DFT results

SnC (F-43m), on the lattice of TiC / optB88-vdW / me*: 0.29 m_0
CoFe (Pm-3m) / r2SCAN meta-GGA / net spin moment: 2.38 Bohr magnetons per atom; vs measured: saturation moment per atom = 2.4 μB (nearly complete atomic order)